Computed values

According to DFT (r2SCAN), Sr2Ag2Ga (space group C2/m, monoclinic) has a spectral width of the hyperbolic regime of 0.00 eV and an average interband ε₂ between 800 and 2500 nm of 32.
At the DFT (r2SCAN) level, Ca3Pd4Zn4 (space group Immm, orthorhombic) shows a spectral width of the hyperbolic regime of 0.00 eV and an average interband ε₂ between 800 and 2500 nm of 37.
According to DFT (r2SCAN), Co3Ga (space group I4/mmm, tetragonal) has a spectral width of the hyperbolic regime of 0.00 eV and an average interband ε₂ between 800 and 2500 nm of 33.
At the DFT (r2SCAN) level, SrPt2Zn3 (space group P6/mmm, hexagonal) shows a spectral width of the hyperbolic regime of 0.00 eV and an average interband ε₂ between 800 and 2500 nm of 34.
At the DFT (r2SCAN) level, CaScIn4O8 (space group R3m, rhombohedral) shows a spectral width of the hyperbolic regime of 0.00 eV and an average interband ε₂ between 800 and 2500 nm of 1.5.
According to DFT (r2SCAN), Sc3As (space group Pnma, orthorhombic) has a spectral width of the hyperbolic regime of 0.00 eV and an average interband ε₂ between 800 and 2500 nm of 30.
At the DFT (r2SCAN) level, CaNiIn6 (space group P4/mmm, tetragonal) shows a spectral width of the hyperbolic regime of 0.00 eV and an average interband ε₂ between 800 and 2500 nm of 38.
According to DFT (r2SCAN), SrPt3Si2 (space group P63/mmc, hexagonal) has a spectral width of the hyperbolic regime of 1.57 eV and an average interband ε₂ between 800 and 2500 nm of 22.
At the DFT (r2SCAN) level, AuZn6Ga12 (space group R-3) shows a spectral width of the hyperbolic regime of 0.00 eV and an average interband ε₂ between 800 and 2500 nm of 101.
According to DFT (r2SCAN), Au8AlSn2 (space group C2/m) has a spectral width of the hyperbolic regime of 0.00 eV and an average interband ε₂ between 800 and 2500 nm of 54.
According to DFT (r2SCAN), YCo3ZnB (space group P6/mmm) has a spectral width of the hyperbolic regime of 0.00 eV and an average interband ε₂ between 800 and 2500 nm of 39.
At the DFT (r2SCAN) level, La3Pd2Al4 (space group C2/m, monoclinic) shows a spectral width of the hyperbolic regime of 0.00 eV and an average interband ε₂ between 800 and 2500 nm of 42.
At the DFT (r2SCAN) level, YMg3Zn4 (space group P4/mmm, tetragonal) shows a spectral width of the hyperbolic regime of 0.00 eV and an average interband ε₂ between 800 and 2500 nm of 46.
According to DFT (r2SCAN), FeNi9Si2 (space group P4/mmm) has a spectral width of the hyperbolic regime of 0.00 eV and an average interband ε₂ between 800 and 2500 nm of 63.
According to DFT (r2SCAN), Sr4Mg3Zn2 (space group C2/m, monoclinic) has a spectral width of the hyperbolic regime of 0.00 eV and an average interband ε₂ between 800 and 2500 nm of 39.
According to DFT (r2SCAN), Nb4GaC2S (space group P-6m2, hexagonal) has a spectral width of the hyperbolic regime of 0.14 eV and an average interband ε₂ between 800 and 2500 nm of 50.
At the DFT (r2SCAN) level, Ca2Pd2Cu (space group Fdd2, orthorhombic) shows a spectral width of the hyperbolic regime of 0.00 eV and an average interband ε₂ between 800 and 2500 nm of 34.
At the DFT (r2SCAN) level, HfTiCu4Al2 (space group P4/mmm) shows a spectral width of the hyperbolic regime of 0.00 eV and an average interband ε₂ between 800 and 2500 nm of 15.
According to DFT (r2SCAN), BiPt2O6 (space group P-31m, trigonal) has a spectral width of the hyperbolic regime of 0.08 eV and an average interband ε₂ between 800 and 2500 nm of 6.7.
At the DFT (r2SCAN) level, Mg3Ga (space group I4/mmm, tetragonal) shows a spectral width of the hyperbolic regime of 0.00 eV and an average interband ε₂ between 800 and 2500 nm of 47.
At the DFT (r2SCAN) level, Mg2CuAg (space group P4/mmm, tetragonal) shows a spectral width of the hyperbolic regime of 0.00 eV and an average interband ε₂ between 800 and 2500 nm of 19.
At the r2SCAN+rVV10 level, PdPtTe4 (space group P2/m, monoclinic) shows a spectral width of the hyperbolic regime of 0.00 eV and an average interband ε₂ between 800 and 2500 nm of 46.
According to DFT (r2SCAN), CaMgZn (space group Pbcm) has a spectral width of the hyperbolic regime of 0.00 eV and an average interband ε₂ between 800 and 2500 nm of 50.
At the DFT (r2SCAN) level, Mg8RhPd2 (space group C2/m, monoclinic) shows a spectral width of the hyperbolic regime of 0.00 eV and an average interband ε₂ between 800 and 2500 nm of 41.
At the DFT (r2SCAN) level, Fe3Ni5 (space group Cmmm, orthorhombic) shows a spectral width of the hyperbolic regime of 0.00 eV and an average interband ε₂ between 800 and 2500 nm of 29.
According to DFT (r2SCAN), Ca4PtGa3 (space group Pmm2) has a spectral width of the hyperbolic regime of 0.00 eV and an average interband ε₂ between 800 and 2500 nm of 29.
According to DFT (r2SCAN), Y3Co3Si7 (space group Amm2, orthorhombic) has a spectral width of the hyperbolic regime of 0.00 eV and an average interband ε₂ between 800 and 2500 nm of 33.
At the DFT (r2SCAN) level, ScMnGa (space group Imma, orthorhombic) shows a spectral width of the hyperbolic regime of 0.00 eV and an average interband ε₂ between 800 and 2500 nm of 30.
At the DFT (r2SCAN) level, NiBiAs (space group Pmn21, orthorhombic) shows a spectral width of the hyperbolic regime of 0.00 eV and an average interband ε₂ between 800 and 2500 nm of 41.
At the DFT (r2SCAN) level, CrRh2Au (space group P4/mmm, tetragonal) shows a spectral width of the hyperbolic regime of 0.00 eV and an average interband ε₂ between 800 and 2500 nm of 66.
According to DFT (r2SCAN), SrGaSn (space group P3m1, trigonal) has a spectral width of the hyperbolic regime of 0.11 eV and an average interband ε₂ between 800 and 2500 nm of 6.5.
At the DFT (r2SCAN) level, CuAu3GaAl (space group P21/m, monoclinic) shows a spectral width of the hyperbolic regime of 0.00 eV and an average interband ε₂ between 800 and 2500 nm of 60.